hydroxylated rutile-phase SnO₂(110) with 4.7 and 4.7 nm⁻² of terminal and bridging OH respectively, after substituting Br for 0.8 nm⁻² of OH, in-plane supercell area: 1.29 nm2 by r2SCAN+rVV10 (remark: sensitive to the slab's thickness) -> mean Bader charge before modification of surface Sn bonded to 1 Br of the added atoms 2.60 e, ⟨q_Bader⟩ after modification, surface Sn coordinated by 1 added Br 2.48 e, mean Sn–O back-bond length before modification, for back bonds that stay intact, surface Sn bonded to 1 of the added Br 2.078 angstrom, mean Sn–O back-bond length after modification, intact back bonds of surface Sn bonded to 1 added Br 2.073 angstrom
siloxane-bridged (0001) surface of α-quartz SiO₂, initially bare, after substitution of 2 Cl for each of 4.9 O atoms per nm², in-plane supercell area: 1.44 nm2 by r2SCAN+rVV10 (remark: a rebuilt layer, which a real surface needn't reach) -> mean Bader charge before modification of surface Si bonded to 1 Cl of the added atoms 3.35 e, ⟨q_Bader⟩ after modification, surface Si coordinated by 1 added Cl 3.30 e, mean Si–O back-bond length before modification, for back bonds that stay intact, surface Si bonded to 1 of the added Cl 1.611 angstrom, mean Si–O back-bond length after modification, intact back bonds of surface Si bonded to 1 added Cl 1.614 angstrom
Ge(110) with a full top-site H termination (one H per top Ge atom) after adsorbing 2.9 HCl per nm², in-plane supercell area: 1.36 nm2 by r2SCAN+rVV10 (remark: a rebuilt layer, which a real surface needn't reach) -> mean Bader charge before modification of surface Ge bonded to 1 H of the added atoms 0.15 e, ⟨q_Bader⟩ after modification, surface Ge coordinated by 1 added H 0.48 e, mean Ge–Ge back-bond length before modification, for back bonds that stay intact, surface Ge bonded to 1 of the added H 2.441 angstrom, avg. Ge-Ge back bond length, modified surface, intact bonds, surface Ge with 1 added H 2.427 angstrom
initially unpassivated rhodium (100) surface with fluorine adsorbed to an areal density of 7.0 atoms/nm², in-plane supercell area: 1.15 nm2 by r2SCAN+rVV10 (remark: its electronic state is in doubt) -> mean Bader charge before modification of surface Rh bonded to 1 F of the added atoms -0.04 e, ⟨q_Bader⟩ after modification, surface Rh coordinated by 1 added F 0.26 e, mean Rh–Rh back-bond length before modification, for back bonds that stay intact, surface Rh bonded to 1 of the added F 2.650 angstrom, avg. Rh-Rh back bond length, modified surface, intact bonds, surface Rh with 1 added F 2.663 angstrom
Si₀.₅Ge₀.₅(100) p(2×2) buckled-dimer surface with 9.8 Br atoms nm⁻² adsorbed on the initially clean surface, in-plane supercell area: 1.23 nm2 by r2SCAN+rVV10 (remark: a rebuilt layer, which a real surface needn't reach; one random arrangement of the alloy) -> mean net Bader charge before modification, lifted surface Si atoms bonded to 2 added Br atoms 0.03 e, mean Bader charge after the modification, lifted surface Si bonded to 2 Br of the added atoms 1.39 e
Br-substituted TiO₂-terminated tetragonal SrTiO₃(001), initially bare, with 5.0 O per nm² each swapped for 2 Br, in-plane supercell area: 1.21 nm2 by r2SCAN+rVV10 (remark: a rebuilt layer, which a real surface needn't reach) -> mean net Bader charge before modification, lifted surface Sr atoms bonded to 5 added Br atoms 1.62 e, mean Bader charge after the modification, lifted surface Sr bonded to 5 Br of the added atoms 1.62 e, average pre-modification Sr–O bond distance over the unbroken backbonds of lifted surface Sr coordinated to 5 added Br 2.656 angstrom, average length of the remaining back bonds to O on the modified surface, for lifted surface Sr binding 5 added Br 2.580 angstrom
reconstructed clean β-Si₃N₄(0001) surface after replacement of 0.7 N atoms per nm² with 3 Br each, in-plane supercell area: 1.50 nm2 by r2SCAN+rVV10 (remark: a rebuilt layer, which a real surface needn't reach) -> mean Bader charge before modification of surface Si bonded to 1 Br of the added atoms 3.07 e, ⟨q_Bader⟩ after modification, surface Si coordinated by 1 added Br 3.10 e, mean Si–N back-bond length before modification, for back bonds that stay intact, surface Si bonded to 1 of the added Br 1.768 angstrom, mean Si–N back-bond length after modification, intact back bonds of surface Si bonded to 1 added Br 1.735 angstrom